Computed values

When S_i in monoclinic Mg2As2O7·2H2O (space group No. 14) is calculated with r²SCAN (remark: with the framework broken), the single-atom sulfur binding energy in the host is -2.29 eV.
We ran optB86b-vdW on tetragonal GaPSe4 (space group No. 112) and found that its atomic volume is 27.5 A^3/atom.
We ran HSE on CaPo (space group Fm-3m) and found that its calculated E_g is 2.12 eV.
We ran r²SCAN on a (0 0 1)-oriented orthorhombic Co2Lu3Si3 surface (space group No. 63) and found that its specific surface energy is 1.52 J/m^2.
When a (0 1 0)-oriented orthorhombic YGe5 surface (space group No. 63) is calculated with RPBE, the RPBE adsorption energy of H is 0.55 eV.
When monoclinic Nb2CuTe4 (space group No. 11) is calculated with r²SCAN+rVV10, the atomic volume is 24.4 A^3/atom.
When a (2 1 0)-oriented triclinic PtTe7Se32 surface (space group No. 1) is calculated with r²SCAN+rVV10 (remark: perhaps lowered by a distortion), the specific surface energy is 0.20 J/m^2.
When a (11-20)-oriented hexagonal Mo3TlTe3 surface (space group No. 176) is calculated with GGA-PBEsol, the specific surface energy is 0.17 J/m^2.
We ran r²SCAN on the (100) surface of In2Ge2O7 (space group Fd-3m) and found that its ionization energy is 7.03 eV.
When a single germanium impurity atom in monoclinic Ti5HfC5 (space group No. 12) is calculated with r²SCAN, the enthalpy of dissolution per Ge atom is 1.32 eV, the solution energy of Ge at the solubility limit is 2.80 eV and the ΔV per Ge atom is 13.7 Å^3.
We ran the study of a defect in DD-RSH-CAM (with r²SCAN's lattice and size correction) on Mg_Si in 6H-SiC (space group No. 186) and found that its DD-RSH-CAM donor transition level below the conduction band minimum is 2.65 eV, its defect acceptor level above the VBM (DD-RSH-CAM) is 1.03 eV and its deepest defect level from the nearest band edge (DD-RSH-CAM) is 1.51 eV.
When monoclinic BiZnSb (space group No. 12) is calculated with r²SCAN+rVV10, the ΔE_f is 0.18 eV per atom.
When interstitial Na in Zn2SiO4 (space group Pbca) is calculated with a hydrogen-like model (on r²SCAN's band mass) (remark: a hydrogen-like estimate), the donor level below the CBM is 0.08 eV and the deepest defect energy level (above the VBM or below the CBM, whichever is closer) is 0.08 eV.
We ran r²SCAN, for its lowest face on monoclinic HfY5N4 (space group No. 12) and found that its surface energy is 0.81 J/m^2 and its electron work function is 2.40 eV.
We ran r²SCAN+rVV10 on the (120) surface of Hf4In5Al (space group P4/m) and found that its work function Φ is 4.19 eV.
When tetragonal TiLuSi (space group No. 129) is calculated with r²SCAN, the maximum on-site magnetic moment is 0.65 Bohr magnetons, the μ_0M_s is 0.10 T, the spin polarization ratio at the Fermi energy (absolute value) is 32 % and the FM stabilisation energy against the most favourable competing order is 15 meV per magnetic atom.
When orthorhombic Mo2O5 (space group No. 59) is calculated with r²SCAN+U, the elastic shear modulus is 46 GPa and the Young's modulus (Y) is 122 GPa.
We ran r²SCAN on orthorhombic perovskite CuSeO3 and found that its elastic shear modulus is 40 GPa and its Young's modulus (Y) is 96 GPa.
When V_Au⁰ in orthorhombic AuLaSrSi3 (space group No. 69) (gold chemical potential at its upper limit) is calculated with r²SCAN, the E_form is 1.79 eV.
When tetragonal PbB2Se4 (space group No. 97) is calculated with r²SCAN, the interband spacing to the next-higher band at the electron band edge is 0.57 eV, the minimum energy spacing between the highest and second-highest valence bands near the band edge is 0.29 eV, the hole effective mass in the lightest direction is 0.47 mₑ, the hole effective mass in the heaviest direction is 0.77 mₑ, the energy separation between the VBM and the opposite-spin valence band edge is 0.00 eV and the VB1–VB2 splitting at the VBM is 0.52 eV.
We ran r²SCAN on the (0001) surface of Ba3CoN3 (space group P63/m) and found that its ionization energy is 2.41 eV.
We ran r²SCAN on a (1 0 1)-oriented tetragonal AlNbIr2 surface (space group No. 123) and found that its specific surface energy is 2.85 J/m^2.
We ran r²SCANh on thortveitite-type In2Si2O7 and found that its calculated minimum direct band gap is 4.62 eV, its calculated band gap in the presence of spin-orbit coupling is 4.59 eV, its crystal density is 5.05 g/cc and its energy above the lowest-energy combination of other phases is -26 meV/atom. In experiments on In2Si2O7 (C2/m), the density is 5112 kg/m³, or 5.112 g/cm³.
When a (0 1 0)-oriented monoclinic HfCeO4 surface (space group No. 15) is calculated with r²SCAN, the adsorption energy for H2O bound to a cationic metal or metalloid centre is -0.98 eV, the adsorption energy for NH3 bound to a cationic metal or metalloid centre is -0.94 eV and the E_ads(H2O) − E_ads(NH3) on a metal or metalloid ion is -0.03 eV.